Within MACE-MPA-0 (machine-learned potential), ordered PdCoGe0.5Si0.5 (space group P-6m2) (remark: not the ground state) is found to have a volume per atom of 13.1 Å³ per atom. In2O3 (space group Pnma) was studied in SevenNet-l3i5 (machine-learned potential), where its relative total energy (R-3c phase taken as zero) equals 192.1 meV atom⁻¹.